K2BiMoO4(PO4) [No. 73] by r2SCAN -> bandgap pressure coefficient αP -35.5 meV/GPa, computed band gap volume deformation potential 1.86 eV, B 52.3 GPa
CNGS [No. 150] by r2SCAN -> bandgap pressure coefficient αP 19.2 meV/GPa, computed band gap volume deformation potential -2.11 eV, computed logarithmic volume derivative of the minimum direct bandgap -1.20 eV, B 110 GPa
BaLaAs2S6 [No. 14] by r2SCAN+rVV10 -> bandgap pressure coefficient αP -140 meV/GPa, computed band gap volume deformation potential 4.57 eV, computed logarithmic volume derivative of the minimum direct bandgap 2.22 eV, B 32.7 GPa
KBaBi [No. 194] by r2SCAN+rVV10 -> bandgap pressure coefficient αP 85.4 meV/GPa, computed band gap volume deformation potential -1.99 eV, computed logarithmic volume derivative of the minimum direct bandgap -1.99 eV, B 23.3 GPa
Sr4Zr4O11 [No. 1] by r2SCAN -> bandgap pressure coefficient αP 5.2 meV/GPa, computed band gap volume deformation potential -0.73 eV, computed logarithmic volume derivative of the minimum direct bandgap 0.05 eV, B 140 GPa
Ni3TeO6 [P21/c] by r2SCAN+U -> bandgap pressure coefficient αP 27.5 meV/GPa, computed band gap volume deformation potential -4.28 eV, computed logarithmic volume derivative of the minimum direct bandgap -4.28 eV, fractional change in magnetic moment per fractional change in volume 0.04, B 156 GPa
Y2CuPdO6 [No. 14] by r2SCAN -> bandgap pressure coefficient αP -5.1 meV/GPa, computed band gap volume deformation potential 0.94 eV, computed logarithmic volume derivative of the minimum direct bandgap 0.67 eV, fractional change in magnetic moment per fractional change in volume 0.06, B 186 GPa
KLiS [No. 194] by r2SCAN -> bandgap pressure coefficient αP 147 meV/GPa, computed band gap volume deformation potential -4.23 eV, computed logarithmic volume derivative of the minimum direct bandgap -4.23 eV, B 28.8 GPa
BaAg2GaF8 [No. 2] by r2SCAN -> bandgap pressure coefficient αP 34.2 meV/GPa, computed band gap volume deformation potential -1.32 eV, computed logarithmic volume derivative of the minimum direct bandgap -1.02 eV, fractional change in magnetic moment per fractional change in volume -0.07, B 38.5 GPa
C20H12CuN2O4 [No. 15] by r2SCAN+rVV10 -> bandgap pressure coefficient αP -48.2 meV/GPa, computed band gap volume deformation potential 0.97 eV, B 20.1 GPa
Zr2Pd2InBi [I-42d] by r2SCAN -> bandgap pressure coefficient αP 5.4 meV/GPa, computed band gap volume deformation potential -0.64 eV, computed logarithmic volume derivative of the minimum direct bandgap -0.64 eV, B 118 GPa
RbFe(SO4)2 [No. 147] by r2SCAN+U -> bandgap pressure coefficient αP 23.1 meV/GPa, computed band gap volume deformation potential -0.60 eV, computed logarithmic volume derivative of the minimum direct bandgap -0.60 eV, fractional change in magnetic moment per fractional change in volume 0.00, B 26.1 GPa